DFT results

1. gallium(III) nitride, Co at an interstitial site, charge +1, spin 1, about C3v symmetry, nucleus: Ga with 4 N at 1.94 to 1.97 Å, 3.98 Å from the atom with the most spin, mean of 3 alike: r2SCAN on HSE06 geometries (remark: the isotropic part lacks core polarization; in a test radical the isotropic part was over 25% off the all-electron value) ⁶⁹Ga isotropic hyperfine coupling 15.7 MHz, anisotropic part (A∥ − a_iso)/2 of the ⁶⁹Ga hyperfine interaction 1.34 MHz